Compound  Space group  Theory  Density of electronic states g(E) within roughly 0.4 eV on either side of the Fermi level [states/eV per atom]
Ru3CrTa2  R-3m  DFT (r2SCAN)  0.995